Simulation summary

| crystal | case | theory | remark | result |
|---|---|---|---|---|
| a-Al2O3 (7.2 OH/nm²) | reaction WOCl4 → WOCl3* + Cl* at a full inhibitor layer of aniline (bound by aniline + OH* → C6H6N* + H2O; 4.5 per nm²), less one molecule per cell,, 1.11 nm² cell, gas at 10 Pa | transition-state theory on r2SCAN+rVV10 | not checked against measurements; from a constrained structure, not a true saddle; one patch of a glass that a learned potential made; the slab has a lower form; with estimated vibrations | log10 of the prefactor of the reaction from the adsorbed state in s⁻¹ (400 °C) 12.1; log10 of the rate constant of the reaction from the adsorbed state in s⁻¹ (400 °C) -4.2 |
| bare TiN(100) | reaction C2F3O2* → CF3* + CO2 at a full inhibitor layer of CF3COOH (bound by CF3COOH → C2O2F3* + ½ H2; 5.6 per nm²), 1.78 nm² cell | r2SCAN+rVV10 | - | C-C distance at the transition state (a bond that the reaction breaks) 2.57 Å; O-Ti distance at the transition state (a bond that the reaction breaks, shorter of two) 2.34 Å; O-Ti distance at the transition state (a bond that the reaction breaks, longer of two) 5.42 Å; lower bound on the transition state's imaginary frequency 159 cm-1 |
| a-HfO2 (6.7 OH/nm²) | reaction C6H6N* + H2O → aniline + OH* at a full inhibitor layer of aniline (bound by aniline + OH* → C6H6N* + H2O; 4.2 per nm²), 1.19 nm² cell, gas at 10 Pa | transition-state theory on rev-vdW-DF2//r2SCAN+rVV10 | r2SCAN+rVV10 missed its lab check on layers' densities and losses; a higher saddle may lie on the way; one patch of a glass that a learned potential made | Arrhenius activation energy of the reaction from the adsorbed state (250 °C) 0.62 eV; log10 of the rate constant of the reaction from the adsorbed state in s⁻¹ (250 °C) 6.4; log10 of the reverse rate constant in s⁻¹ (250 °C) 8.4; log10 of the reaction probability per collision (250 °C) -2.3 |
| Cu (111), bare | reaction Mn(EtCp)2 → C14H17Mn* + H* (by C-H scission; Mn(EtCp)2 = bis(ethylcyclopentadienyl)manganese), 0.88 nm² cell | r2SCAN+rVV10 | this method missed its lab check on barriers; crowded by its periodic images; the gas's spin state is unsure | transition-state energy (relative to the separated reactants) -0.78 eV |
| bare W(110) | reaction AlCl3 → AlCl3* (between the inhibitors) at a full inhibitor layer of butanethiol (bound by BuSH → C4H9S* + ½ H2; 6.1 per nm²), less one molecule per cell,, 1.48 nm² cell, gas at 10 Pa | transition-state theory on optB88-vdW//r2SCAN+rVV10 | not checked against measurements; from a constrained structure, not a true saddle; the inhibitors move aside, over an unknown barrier; the reference layer relaxed to a lower form; the top may be a constrained point on the way into the layer; with estimated vibrations | log10 of the net rate per site in s⁻¹, ignoring competing reactions (150 °C) -4.4; log10 of the net rate per site in s⁻¹, ignoring competing reactions (250 °C) -3.6; log10 of the net rate per site in s⁻¹, ignoring competing reactions (350 °C) -3.0 |
| Co (0001), bare | reaction C2H3O2* + H2 → AcOH + H* at a full inhibitor layer of acetic acid (bound by AcOH → C2H3O2* + ½ H2; 6.8 per nm²), 1.47 nm² cell, gas at 10 Pa | transition-state theory on optB88-vdW//r2SCAN+rVV10 | r2SCAN+rVV10 missed its lab check on layers' densities and losses; other bonds change too | Arrhenius activation energy of desorption of the gaseous product (250 °C) 0.55 eV; log10 of the rate constant of desorption of the gaseous product in s⁻¹ (250 °C) 12.5 |
| α-cristobalite SiO2(101) surface with a single-silanol density of 4.9 nm⁻² | tricarbonyl(trimethylenemethane)ruthenium adsorbed on a full inhibitor layer of (dimethylamino)trimethylsilane (bound by SiMe3(NMe2) + H* → SiC3H9* + C2H7N; 2.5 per nm²), less one molecule per cell,, 1.63 nm² cell | r2SCAN+rVV10 | not checked against measurements | molecular adsorption energy (negative if bound) -0.76 eV |
| wurtzite CoO(0001) with 5.7 bridging OH per nm² (a model of native cobalt oxide) | reaction O-H* + Ru(tmm)(CO)3 → O-Ru(CO)3(tmm·H)* (Ru(tmm)(CO)3 = tricarbonyl(trimethylenemethane)ruthenium) at a full inhibitor layer of 3-hexyne (bound by hexyne + H* → C6H11*; 2.8 per nm²), less one molecule per cell,, 1.40 nm² cell | HSE06-D3(BJ)//r2SCAN+rVV10 | not checked against measurements | transition-state energy (relative to the separated reactants) 0.93 eV; activation barrier (from the adsorbed state) 1.61 eV; shift of the transition-state energy by the inhibitor (inhibited less uninhibited surface, each at its best site) 0.56 eV; reaction energy (from the separated reactants to the adsorbed products) 0.45 eV |
| disordered RuO2 layer on Ru(0001), with 3.8 OH per nm² (a model of ruthenium's native oxide), carrying the product of O-H* + MoO2Br2 → O-MoO2Br* + HBr | H2 adsorbed, 1.57 nm² cell | RPBE//r2SCAN+rVV10 | not checked against measurements; its electronic state is in doubt; one patch of a glass that a learned potential made | molecular adsorption energy (negative if bound) 0.01 eV |
| Ru (0001), bare | reaction Ru(acac)3 → C15H20O6Ru* + H* (by C-H scission; Ru(acac)3 = tris(acetylacetonato)ruthenium) at a full inhibitor layer of bis(dimethylamino)dimethylsilane (bound by SiMe2(NMe2)2 → SiC6H17N2* + ½ H2; 1.9 per nm²), less one molecule per cell,, 1.57 nm² cell, gas at 10 Pa | transition-state theory on optB88-vdW//r2SCAN+rVV10 | not checked against measurements; from a constrained structure, not a true saddle; the top may be a constrained point on the way into the layer; with estimated vibrations | log10 of the net rate per site in s⁻¹, ignoring competing reactions (150 °C) 0.2; log10 of the net rate per site in s⁻¹, ignoring competing reactions (250 °C) 0.8; log10 of the net rate per site in s⁻¹, ignoring competing reactions (350 °C) 0.1 |
| a-TiO2 (4.1 OH/nm²) bearing O-Mo(PhEt)(PhEt·H)* formed by O-H* + Mo(PhEt)2 → O-Mo(PhEt)(PhEt·H)* | reaction Mo(PhEt)(PhEt·H)* + H2 → MoH(PhEt)(PhEt·H)* + H* (with that H on an atom that held the fragment), 1.46 nm² cell | rev-vdW-DF2//r2SCAN+rVV10 | not checked against measurements; a lower path may exist; one patch of a glass that a learned potential made; the precursor's own reaction is doubtful | activation barrier (from the adsorbed state) 1.33 eV; transition-state energy (relative to the separated reactants) 1.23 eV |
| bare Mo(110) versus hydroxylated rutile SnO2(110), with 4.7 terminal OH and 4.7 bridging OH per nm² | initial uptake of MoF6 with no inhibitor, precursor at 10 Pa | transition-state theory on r2SCAN+rVV10 (no better than guessing on published processes) | this method missed its lab check on sticking probabilities; first steps on ideal surfaces, not a film's selectivity; this approach missed its lab check on selectivity; uptake on Mo(110) may be too high | log10 of the uptake rate on Mo(110) over that on SnO2 (250 °C) 0.2; log10 of the uptake rate on Mo(110) over that on SnO2 (400 °C) 0.9; log10 of the uptake rate on Mo(110) over that on SnO2 (550 °C) 1.5 |
| amorphous Si3N4 with 4.3 NH2 and 4.3 NH per 100 Å² of surface | reaction C9H22NO3Si* → C9H20O3Si + NH2* at a full inhibitor layer of (3-aminopropyl)triethoxysilane (bound by APTES → SiC9H22NO3* + H*; 1.7 per nm²), 1.16 nm² cell | ωB97M-V//r2SCAN+rVV10 | r2SCAN+rVV10 missed its lab check on layers' densities and losses; its edge-sharing tetrahedra may be unusually reactive; one patch of a glass that a learned potential made; the slab has a lower form | activation barrier 3.03 eV; reaction energy (to the adsorbed products) 0.55 eV; reaction energy (to the separated products) 1.88 eV; desorption energy of the gaseous product 1.32 eV |
| Si(100)-2×1:Cl, with a single Cl on every dimer atom | reaction RuCp2 → Ru(C5H5)* + C5H5* (opening one of the surface's Si-Si bonds; RuCp2 = bis(cyclopentadienyl)ruthenium), 1.18 nm² cell | rev-vdW-DF2//r2SCAN+rVV10 | not checked against measurements | reaction energy (from the separated reactants to the adsorbed products) 2.82 eV |
| amorphous MoO3 with 4.1 OH per nm² (a model of molybdenum's native oxide) | reaction [C2H3O2]* + MoCl5 → Cl* + [C2H3O2]MoCl4* at a full inhibitor layer of acetic acid (bound by AcOH + OH* → C2H3O2* + H2O; 4.1 per nm²), 1.46 nm² cell | optB88-vdW//r2SCAN+rVV10 | not checked against measurements; a structure isn't fully relaxed; from a constrained structure, not a true saddle; one patch of a glass that a learned potential made; the reference layer relaxed to a lower form | transition-state energy (relative to the separated reactants) 0.05 eV; activation barrier (from the adsorbed state) 1.25 eV |
| (0001) facet of hexagonal La2O3 bearing 10.0 hydroxyl (OH) groups per square nanometer | reaction O-H* + Ru(EtCp)2 → O-Ru(EtCp)* + EtCpH (Ru(EtCp)2 = bis(ethylcyclopentadienyl)ruthenium) at a full inhibitor layer of butanethiol (bound by BuSH + OH* → C4H9S* + H2O; 5.8 per nm²), 1.20 nm² cell, gas at 10 Pa | transition-state theory on optB88-vdW//r2SCAN+rVV10 | not checked against measurements; crowded by its periodic images; from a constrained structure, not a true saddle; the final products' energy is unknown; the slab has a lower form; the surface has many forms, and lower ones may exist; with estimated vibrations | log10 of the net rate per site in s⁻¹, ignoring competing reactions (150 °C) -143.6; log10 of the net rate per site in s⁻¹, ignoring competing reactions (250 °C) -116.5; log10 of the net rate per site in s⁻¹, ignoring competing reactions (350 °C) -98.0 |